Calculated properties

| Crystal | Symmetry | Functional | Result | experimental value |
|---|---|---|---|---|
| HgAgBa3Sb3 | P-6 | r2SCAN | density 6.26 g/cm³; energy above competing phases 36 meV/atom; cohesive energy 3.10 eV/atom | - |
| Y4CON2 | R-3m | r2SCAN | density 5.68 g/cm³; energy above competing phases 41 meV/atom; cohesive energy 6.48 eV/atom; states at Fermi level 0.24 per eV per atom | - |
| Ge2Si2BrCl | P-3m1 | rev-vdW-DF2 | density 3.44 g/cm³; energy above competing phases 55 meV/atom | - |
| Ti4GeB4N | P63/mmc | r2SCAN | density 5.21 g/cm³; energy above competing phases 59 meV/atom; cohesive energy 6.36 eV/atom; states at Fermi level 0.35 per eV per atom | - |
| Ta3Sn4HfS8 | P63/mmc | r2SCAN+rVV10 | density 7.15 g/cm³; energy above competing phases 60 meV/atom; cohesive energy 5.40 eV/atom; states at Fermi level 0.36 per eV per atom | - |
| ordered Na0.5Li0.5Si | C2/c | r2SCAN | density 1.62 g/cm³; cohesive energy 3.07 eV/atom | - |
| PdNiO2 | I4122 | r2SCAN+U | density 6.96 g/cm³; energy above competing phases 93 meV/atom | - |
| ordered Mg0.125Cd0.875Te2 | P-1 | r2SCAN | density 6.34 g/cm³; energy above competing phases 58 meV/atom; cohesive energy 2.26 eV/atom | - |
| Al4Pt | Cmmm | r2SCAN | density 6.00 g/cm³; energy above competing phases 88 meV/atom; cohesive energy 4.51 eV/atom; states at Fermi level 0.29 per eV per atom | - |
| BAsO3 | R3 | r2SCAN+rVV10 | density 3.33 g/cm³; energy above competing phases 83 meV/atom; cohesive energy 5.44 eV/atom | - |
| PtSb2Te5 | P-3m1 | r2SCAN+rVV10 | density 7.45 g/cm³; energy above competing phases 27 meV/atom; cohesive energy 3.24 eV/atom; states at Fermi level 0.08 per eV per atom | - |
| Be4ZnS5 | I-4 | r2SCAN | density 2.83 g/cm³; energy above competing phases 13 meV/atom; cohesive energy 4.31 eV/atom | - |
| TiAlYO5 | C2/c | r2SCAN | density 4.34 g/cm³; energy above competing phases 71 meV/atom; cohesive energy 6.81 eV/atom | - |
| LiIn2MoF6 | Fm-3m | r2SCAN+U | density 5.10 g/cm³; energy above competing phases 77 meV/atom | - |
| Ir3Si5 | P-4n2 | PBEsol | density 10.48 g/cm³; energy above competing phases 424 meV/atom; states at Fermi level 0.52 per eV per atom | Ir3Si5 (monoclinic, P21/c): density 10.17 g/cm³ |
| Ni2TeS3 | P21 | r2SCAN+rVV10 | density 5.53 g/cm³; energy above competing phases 93 meV/atom; cohesive energy 3.91 eV/atom; states at Fermi level 0.23 per eV per atom | - |